ordered BiSbSe0.5S0.5Te2, sheet by SevenNet-l3i5 (machine-learned potential) → alloy formation energy referenced to the corresponding BiSbSeTe2 and BiSbSTe2 sheets -0.104 meV atom⁻¹